DFT results

Within r2SCAN, the titanium copper boride TiCuB [R-3m] is found to have a mean atomic volume of 11.6 A^3/atom.
C28H14O6 [P21/c] was studied in MVS, where its average electron effective mass equals 2.90 m_0.
Within r2SCAN, the palladium cobalt nickel antimonide Pd2CoNiSb8 [P-1] ((001) biaxial strain, ε = -0.75%) is found to have a first-shell Sb bond distance (max.) of 2.842 Å and a strain perpendicular to the (001) plane of 0.462 %.
dihafnium sulfide [P63/mmc] (shear strain of +2.25% between the [0001] and [11-20] directions) was studied in r2SCAN, where its average distance from each atom to its closest neighbor equals 2.605 Å, its minimum distance from Hf to its nearest neighbors equals 2.605 Å and its first-shell Hf bond distance (max.) equals 2.650 Å.
Within M06-SX, NbAu3S3Se [R3m] is found to have a calculated bandgap of 1.53 eV.
Within r²SCAN+D3(BJ), C4H5BrN2O [P-1] (under 2 GPa) is found to have a cell length a of 6.201 Å, a unit-cell edge length b of 6.780 Å, a lattice parameter c of 6.821 Å, a mass per unit volume of 2.344 g cm⁻³, an average distance from each atom to its closest neighbor of 1.225 Å and a minimum distance from H to its nearest neighbors of 1.007 Å.
Co5Pd3 intermetallic [R3m] (under 2.5 GPa) was studied in r2SCAN, where its magnetization M equals 1.33 Bohr magnetons per atom.
Within HSE06, TaSrNO2 [Pmc21] (ε_[010] = -2%, uniaxial) is found to have a calculated bandgap of 2.29 eV. When unstrained TaSrNO2 (I4/mcm) is measured, the optical gap is 2.1 eV (powder, diffuse reflectance onset).